Task: estimate the PBEsol at r2SCAN's lattice result for the (N_Si–S_Si) defect complex in diamond cubic silicon (charge +1, C3v symmetry, local vibrational mode: the only one, 2-fold degenerate).
Answer: harmonic frequency calculated in the 64-atom host supercell with one k-point 684 cm⁻¹

Q: What does DFT (PBEsol) give for the band of the bend of OH bonded to Hf and Si (mixed with the bend of OH bonded to Si; motion of the slab's own bonds; the higher in wavenumber of 2 such; 2 modes per cell) at the reacting site before the step Hf-O-H* + HfCl4 → Hf-O-HfCl3* + HCl (earlier: HfCl4 binds at O-H and loses Cl as HCl, then H2O replaces the grafted group's Cl with OH, releasing HCl (three times)) on (101)-oriented alpha-cristobalite SiO2 with 4.9 Q3 Si-OH surface sites per nm² (in-plane cell area of 1.6 nm²) (remark: such values missed their lab check in r2SCAN+rVV10)?
A: The intensity-weighted ⟨ν̃_harm⟩ is 974 cm⁻¹.